- Mo2WAl (No. 123): PET-OMAD-S (machine-learned potential) bulk modulus 219 GPa
- Y4Rh3Pd (P4/mmm): DFT (PBEsol) density of states within about 0.2 eV of the Fermi level 0.529 states/eV per atom, shear modulus (Hill average) 35.53 GPa, Young's modulus (Hill average) 96.67 GPa, elastic constant C11 162.2 GPa, elastic constant C12 87.88 GPa, elastic constant C13 95.30 GPa